Calculated properties

We ran ωB97X-D3(BJ) on gaseous Rh(CO)⁻ (singlet, anion of: carbonylrhodium) and found that its rhodium–carbon distance is 1.723 Å.